Calculations on NbMoN₂ (space group P6̄m2, hexagonal) with DFT (PBEsol) yield a lattice constant a of 2.933 Å, a lattice constant c of 5.445 Å, a density of 8.880 g/cm³, a mean distance to the nearest neighbour of 2.165 Å and a shortest distance between two atoms of 2.157 Å. Calculations on PdNiGeSi (space group Pmn2₁, orthorhombic) with DFT (PBE) yield a lattice constant a of 3.359 Å, a lattice constant b of 5.711 Å, a lattice constant c of 6.032 Å, a density of 7.628 g/cm³, a mean distance to the nearest neighbour of 2.407 Å and a shortest distance between two atoms of 2.358 Å. Calculations on bromine on the oxygen site (next to 2 Ta and 1 W) in TaWO₄ (space group Cmmm, orthorhombic) (6.25% Br substitution) with DFT (r2SCAN) yield a lattice constant a of 7.256 Å, a lattice constant b of 6.898 Å, a lattice constant c of 2.898 Å, a mean distance from the doped site to its 3 nearest neighbours of 2.491 Å and a change in volume per atom of 5.604 %. Calculations on gallium on the tin site (site 1 of 2) in Sn₃GeO₈ (space group Cmmm, orthorhombic) (1 out of 6) with DFT (PBEsol) yield a lattice constant a of 6.581 Å, a lattice constant b of 6.629 Å, a lattice constant c of 6.210 Å, a mean distance from the doped site to its 6 nearest neighbours of 1.999 Å and a change in volume per atom of -1.702 %. Calculations on vanadium on the titanium site (site 2 of 2) in ZrTi₂H₃ (space group Pm, monoclinic) (1 out of 8) with DFT (PBE) yield a lattice constant a of 3.820 Å, a lattice constant b of 4.782 Å, a lattice constant c of 7.301 Å, a mean distance from the doped site to its 4 nearest neighbours of 1.818 Å and a change in volume per atom of -2.932 %. With PBE+D3(BJ), we obtain for TlGa₃Ge₄Te₄ (space group P1, triclinic) a lattice constant a of 4.122 Å, a lattice constant b of 7.153 Å and a lattice constant c of 11.87 Å. Calculations on WMoGe₂Si₂ (space group C2/m, monoclinic) with DFT (PBEsol) yield a lattice constant a of 8.639 Å, a lattice constant b of 3.250 Å and a lattice constant c of 6.507 Å. Calculations on TaNb₂WRu₂ (space group P4mm, tetragonal) with DFT (r2SCAN) yield a lattice constant a of 3.192 Å and a lattice constant c of 9.520 Å. With DFT (PBEsol), we obtain for Mo substituting for V in VCoSb (space group F-43m) (1 in 8) a lattice constant a of 5.763 Å, a mean distance from the doped site to its 4 nearest neighbours of 2.457 Å and a change in volume per atom of 0.855 %. With DFT (PBEsol), we obtain for silicon on the antimony site in Al₃As₂Sb (space group Cm, monoclinic) (1 out of 5) a lattice constant a of 7.115 Å, a lattice constant b of 12.37 Å, a lattice constant c of 4.047 Å, a mean distance from the doped site to its 4 nearest neighbours of 2.450 Å and a change in volume per atom of -1.747 %. Calculations on an isolated sheet of HfZrS₂Te₂ with DFT (PBE) yield a lattice constant a of 3.791 Å, a lattice constant b of 6.582 Å and a height between the outermost atoms of 3.260 Å. Calculations on ZrNbCN (space group R3m, rhombohedral) with DFT (PBEsol) yield a lattice constant a of 3.186 Å and a lattice constant c of 15.67 Å. With DFT (r2SCAN), we obtain for AuSb₂ (space group Pa3̄, cubic) a lattice constant a of 6.736 Å. In experiments on it, a = 6.656 Å (pyrite type (C2), X-ray diffraction). With DFT (r2SCAN), we obtain for S substituting for P (site 3 of 3) in Al2PAs (space group P3m1) (1 in 12) a lattice constant a of 3.945 Å, a lattice constant c of 19.25 Å, a mean distance from the doped site to its 4 nearest neighbours of 2.456 Å and a change in volume per atom of -0.326 %. With DFT (PBEsol), we obtain for In5P4Sb (space group R3m) a lattice constant a of 4.241 Å, a lattice constant c of 52.21 Å, a density of 5.020 g/cm³, a mean distance to the nearest neighbour of 2.568 Å and a shortest distance between two atoms of 2.530 Å. Calculations on WSiGe (space group Cmmm, orthorhombic) with DFT (LDA) yield a lattice constant a of 4.580 Å, a lattice constant b of 7.948 Å and a lattice constant c of 4.575 Å. Calculations on Al₃PSb₂ (space group Cm, monoclinic) with DFT (PBEsol) yield a lattice constant a of 7.239 Å, a lattice constant b of 12.57 Å and a lattice constant c of 4.183 Å. With DFT (PBE), we obtain for rutile-type WO₂ a lattice constant a of 5.004 Å, a lattice constant c of 2.706 Å, a density of 10.58 g/cm³, a mean distance to the nearest neighbour of 1.986 Å and a shortest distance between two atoms of 1.986 Å. In experiments on WO2 (P21/c), the density is 11 g/cm³. With DFT (r2SCAN), we obtain for GeSi₄C₄Sn (space group Cm, monoclinic) a lattice constant a of 11.19 Å, a lattice constant b of 3.266 Å and a lattice constant c of 8.274 Å. Calculations on a (001) slab of HfO₂ (≈10-Å-thick layer) with DFT (PBEsol) yield a lattice constant a of 5.156 Å, a lattice constant b of 5.271 Å, a mean distance to the nearest neighbour of 2.026 Å and a height between the outermost atoms of 9.227 Å. With DFT (PBE), we obtain for bismuth on the germanium site (next to 2 Ge, 4 Ni and 2 Pd) in PdNi₃Ge₂Si₂ (space group Pm, monoclinic) (12.5% Bi substitution) a lattice constant a of 5.454 Å, a lattice constant b of 3.457 Å, a lattice constant c of 6.004 Å, a mean distance from the doped site to its 8 nearest neighbours of 2.759 Å and a change in volume per atom of 3.071 %. Calculations on bismuth on the tin site in SnGeSi₂O₈ (space group Pm, monoclinic) (1 out of 4) with DFT (PBEsol) yield a lattice constant a of 4.376 Å, a lattice constant b of 2.882 Å, a lattice constant c of 8.987 Å, a mean distance from the doped site to its 6 nearest neighbours of 2.146 Å and a change in volume per atom of 1.793 %. With DFT (PBEsol), we obtain for Y₃Sc₂InN₆ (space group Cm, monoclinic) a lattice constant a of 14.62 Å, a lattice constant b of 3.322 Å, a lattice constant c of 6.595 Å, a density of 5.910 g/cm³, a mean distance to the nearest neighbour of 2.292 Å and a β of the conventional cell of 102.9 °. Calculations on MoSi2-type Ti2Pd (space group I4/mmm) with DFT (PBE) yield a lattice constant a of 3.120 Å, a lattice constant c of 9.978 Å, a density of 6.912 g/cm³, a mean distance to the nearest neighbour of 2.749 Å and a shortest distance between two atoms of 2.749 Å. Experimentally, Ti2Pd (I4/mmm) has a = 3.096, c = 10.104 Å (C11b).